Simulation summary

Calculations on the Ti₅Si₃ film grown by thermal ALD from successive TiI₄, SiH₄ and H₂ exposures, in that order, on Si/Ti-terminated Ti₅Si₃(0001) (doses: 10 Pa for 2 s then 100 Pa for 10 s then 100 Pa for 10 s, with 5 s purges) with a mean-field microkinetic model on optB88-vdW//rev-vdW-DF2 (worse than guessing on published processes) (remark: this model missed its lab check; no growth of Ti5Si3, with solid TiH2 favoured; that may be false, as this functional puts deposition too far uphill) yield a net Si growth per cycle (100 °C) of 0.00 atoms/nm² and a net Ti growth per cycle (100 °C) of 0.00 atoms/nm². With a mean-field microkinetic model on RPBE//rev-vdW-DF2 (worse than guessing on published processes), we obtain for thermal ALD of ZrSi2 on Si-terminated ZrSi2(021) (axes c < a < b) from Zr(CH3O)(MeCp)2(CH3), then SiH2Cl2 (doses: 10 Pa for 2 s then 100 Pa for 10 s, with 5 s purges) (remark: this model missed its lab check; the model has no sink for the precursor's carbon, so any that stays limits growth; some by-products' volatility is assumed; no growth of ZrSi2, with solid SiC favoured; that may be false, as this functional puts deposition too far uphill) a net Si growth per cycle (300 °C) of 0.00 atoms/nm², a net Zr growth per cycle (300 °C) of 0.00 atoms/nm², a net Si growth per cycle (400 °C) of 0.00 atoms/nm² and a net Zr growth per cycle (400 °C) of 0.00 atoms/nm². With a mean-field microkinetic model on optB88-vdW//rev-vdW-DF2 (worse than guessing on published processes), we obtain for Ti(N(CH$_3$)$_2$)4/SiHCl$_3$/H$_2$ thermal ALD of TiSi on the Si-terminated TiSi(210) surface (axes b < c < a) (doses: 10 Pa for 2 s then 100 Pa for 10 s then 100 Pa for 10 s, with 5 s purges) (remark: this model missed its lab check; growth from the precursor alone may be false; the model has no sink for the precursor's carbon, so any that stays limits growth; some by-products' volatility is assumed; saturation is unsure, as dense layers rebuild the surface; self-limited growth, off the film's composition; the precursor alone deposits more if its residues can form a compound; growth that counts as self-limited may still rise with the dose) a net Si growth per cycle (300 °C) of 5.3 atoms/nm² and a net Ti growth per cycle (300 °C) of 7.8 atoms/nm².